When monoclinic SnPbGe2P2As2 [#8] (2 + 2 superlattice) is calculated with GGA-PBE, the density of states within about 0.4 eV of the Fermi level is 0.328 states/eV per atom.
When a nanosheet of ZrTiBr2 is calculated with PBE+D3(BJ), the density of states within about 0.2 eV of the Fermi level is 0.599 states/eV per atom.
When Mg2TlInH6 [P4/mmm] (2 + 2 superlattice) is calculated with GGA-PBE, the density is 4.781 g/cm³, the mean distance to the nearest neighbour is 2.171 Å, the lattice constant a is 4.017 Å, the lattice constant c is 16.09 Å, the mean distance from Tl to its 12 nearest neighbours is 2.854 Å and the mean distance from In to its 12 nearest neighbours is 2.830 Å.
When monoclinic Sn2Pb2S2SeTe [#6] (4 + 4 superlattice) is calculated with GGA-PBEsol, the mean distance from Sn to its 2 nearest neighbours is 2.739 Å and the mean distance from Pb to its 2 nearest neighbours is 2.928 Å.
We ran GGA-PBE on AuSb4 [Ccce] and found that its formation energy is 0.1 eV/atom.
When monoclinic Zn4S2SeTe [#6] is calculated with PET-MAD-S 1.6 (machine-learned potential), the volume is 22 Å³/atom.
When MgZnPI [Pm] (3 + 3 superlattice) is calculated with GGA-PBEsol, the volume is 27 Å³/atom.
We ran optB86b-vdW on tetragonal LiAg3 [#139] (remark: doubtful: it includes the strain energy of another functional's geometry) and found that its formation energy is -0.1 eV/atom.
When trigonal Hf2Zr2NbVN6 [#156] (1 + 1 superlattice) is calculated with HSE (remark: not the ground state), the largest spin moment on one atom is 1.869 μB.
We ran GGA-PBEsol on Mg2CdAs2 [P-4m2] and found that its formation energy is -0.4 eV/atom.
We ran GGA-PBEsol on a nanosheet of MoSe2 (two layers, parallel, Se over Se) and found that its calculated band gap is 1.4 eV.
We ran PBE+D3(BJ) on a nanosheet of WSeTe (two layers, turned 180°, Te over Se) and found that its lattice constant a is 3.392 Å, its mean distance to the nearest neighbour is 2.606 Å, its height between the outermost atoms is 10.79 Å and its spacing of the two layers' centres is 7.273 Å.
We ran revPBE+D3(BJ) on orthorhombic In2PBr [#31] and found that its volume is 27 Å³/atom.
When rhombohedral Mg2SeSO2 [#160] (1 + 1 superlattice) is calculated with GGA-PBEsol, the volume is 15 Å³/atom.
We ran GGA-PBEsol on monoclinic Mg2CdZnSe2S2 [#8] (4 + 4 superlattice) and found that its formation energy is -0.9 eV/atom.
We ran LDA on monoclinic MnCoP4 [#10] and found that its density of states within about 0.4 eV of the Fermi level is 0.399 states/eV per atom, its spin polarisation near the Fermi level is -13.17 % and its largest spin moment on one atom is 0.359 μB.